First-principles data

Q: What does DFT (r2SCAN) give for FeCo3B4 in Pm, no. 6?
A: The ΔE for the lowest-energy site swap of two unlike atoms is 0.04 eV.